Calculations on MoNiPdPt (P4mm) with DFT-r2SCAN yield an unscreened Drude ħω_p of 6.21 eV, a minimum unscreened ħω_p over polarizations of 4.73 eV, a first (lowest) plasmon energy of 20.89 eV, a −ε_1/ε_2 at 633 nm of 0.31, a solar absorptivity of the opaque material of 29 % and a T_vis of a 10 nm film of 13 %. Calculations on monoclinic Ba3Zn4Ge2 (No. 12) with DFT-r2SCAN yield a C11 of 68.3 GPa, a C12 of 21.5 GPa, a C13 of 26.2 GPa, a C22 of 83.2 GPa, a C23 of 23.1 GPa and a C33 of 68.5 GPa. Calculations on cubic Cs2SeBr6 (No. 225) with r²SCAN+rVV10 yield a DOS effective mass m_d* of the conduction band of 1.0 m_0, an effective DOS N_c (T = 300 K) of 2.6e+19 cm^-3, an energy offset of the second conduction band from the first of 1.09 eV, a m_h* of 1.7 m_0, a m_dh* of 6.7 m_0 and an effective density of states at the valence band edge at room temperature of 4.4e+20 cm^-3. With r²SCAN+rVV10, we obtain for C10H8N4O14SYb2 (C2/c) a magnetic moment per atom of 0.05 μB/atom. With DFT-r2SCAN, we obtain for orthorhombic HoRhSi (No. 62) a shortest Rh–Si distance of 2.46 Å and a shortest Ho–Rh distance of 2.94 Å. Calculations on orthorhombic Fe3B2 (No. 71) with DFT-HSE06 yield a computed E_g of 0.00 eV. Calculations on orthorhombic LaPdAu (No. 63) with DFT-r2SCAN yield a plasma frequency of 3.51 eV, a square root of the mean-square Fermi velocity of 5.09 ×10⁵ m/s, a ρ_0λ product of 21.0 ×10⁻¹⁶ Ω m², a minimum plasma frequency of 3.28 eV, a Drude plasma energy (maximum over directions) of 3.74 eV and a ρ_0λ along the best axis of 18.1 ×10⁻¹⁶ Ω m². With DFT-r2SCAN, we obtain for monoclinic BaRh3P2 (No. 12) a V_zz at the Ba nucleus of -11.4 ×10²¹ V/m², an EFG asymmetry parameter η at the Ba site of 0.32, a magnitude of C_Q(Ba) of 64.9 MHz and a highest Ba NQR frequency of 33.0 MHz. Calculations on SrMnOSe (P21/m) with DFT-r2SCAN yield a conduction-band effective mass of 0.35 m_0. Calculations on hexagonal SrPt3Ag2 (No. 191) with DFT-r2SCAN yield a reflectivity for light of wavelength 450 nm of 56 %, a reflectivity for light of wavelength 550 nm of 62 %, a reflectivity for light of wavelength 633 nm of 62 % and a reflectivity for light of wavelength 650 nm of 62 %. Calculations on rhombohedral KSr2InBr6 (No. 146) with r²SCAN+rVV10 shifted to the HSE06 gap yield a n(0) of 1.78, a high-frequency dielectric constant ε_∞ of 3.18, a real part of the complex refractive index at 589 nm of 1.83, a long-wavelength birefringence of 0.022, a Δn(589 nm) of 0.024 and a ν_d of 22. With DFT-r2SCAN, we obtain for TbCo2Ge2 (I4/mmm) a small-sphere absorption in water over the 400–700 nm range of 17 μm²/μm³ and a small-sphere absorption in water over the 700–1350 nm range of 8.3 μm²/μm³.